| formula | space group | system | functional | remark | axial hyperfine parameter b of ⁹¹Zr (defined by A∥ = a + 2b) [MHz] |
|---|---|---|---|---|---|
| monoclinic ZrO2 | P2_1/c | Ge-N pair (Ge_Zr–N_O), charge 0, spin 1/2, on the O site with 3 Zr at a mean 2.09 Å, about C1 symmetry, nucleus: Zr with 6 O at 2.05 to 2.31 Å and 1 N at 2.25 Å, 2.25 Å from the atom with the most spin | PBEsol on HSE06 geometries | this charge is never the stable one; the isotropic part lacks core polarization | 0.60 |
| HfZrO4 | Pc | W on Hf's site next to Y on Hf's site, polar orthorhombic phase, Hf and Zr in alternate (001) planes, charge -1, spin 1, about C1 symmetry, nucleus: Zr with 7 O at 2.04 to 2.31 Å, 3.43 Å from the atom with the most spin | PBEsol on HSE06 geometries | hardly checked against measurements for such a metal; the isotropic part lacks core polarization | -0.53 |